Calculated properties

Q: What does r²SCAN give for an O vacancy near the interface of amorphous HfO2 on amorphous InGa3Zn2O8 (4.2 Å into the amorphous HfO2 from interface 2, at a site bonded to 3 Hf) (remark: one site in one model; shallow levels aren't counted; a lower structure may be missing)?
A: The stable defect charge from VBM to CBM of amorphous InGa₃Zn₂O₈ is 2 e.

Q: What does HISS give for interstitial H near the interface of amorphous Al2O3 on amorphous InGa3Zn2O8 (6.4 Å into the amorphous InGa3Zn2O8 from interface 1, bonded to 1 O at charge +1, bonded to 2 Zn at charge -1) (remark: one site in one model; shallow levels aren't counted)?
A: The stable defect charge from VBM to CBM of amorphous InGa₃Zn₂O₈ is 1 e.